Within r²SCAN+rVV10, a surface Hf atom (bonded to 6 O; 3.3 Å below the surface's top heavy atom; one of 4 alike) of amorphous HfO2 with 6.7 OH groups/nm² (remark: one small patch, and a learned potential made the glass) is found to have a shortest bond length Hf-O of 1.95 Å and a longest bond length Hf-O of 2.23 Å.